First-principles data

crystal & system & theory & remark & maximum recoil energy E_r,max of Cu slab atoms [eV] & maximum recoil energy E_r,max of Cl slab atoms [eV] \\
\hline
clean Cu(111) dosed with 9.1 Cl atoms per nm² & one impact of a neutral 25 eV Ar atom, normal incidence, aimed 0.1 Å from the middle of the widest gap between the top atoms, path passing 0.09 Å from Cu 0.5 Å below the top and 1.39 Å from Cu 2.5 Å below the top, slab at 0 K & r2SCAN molecular dynamics & the total energy wasn't well conserved; one trajectory, not a mean & 18.35 & 0.13 \\